Task: estimate the r2SCAN molecular dynamics result for the recoil ejection of H from the surface of aminated monoclinic HfO2(001), with 3.8 bridging NH2 and 3.8 bridging OH per nm² (kick along the outward normal to the H atom, which has 1 H-O bond to the surface and lies 1.39 Å below the highest atom, 1.06 nm² cell at 0 K) (remark: not checked against measurements).
Answer: outward E$_{kin}$ of H after escape (estimate for 6.002 eV recoil) 0.14 eV and outward E$_{kin}$ of H after escape (estimate for 7.621 eV recoil) 2.00 eV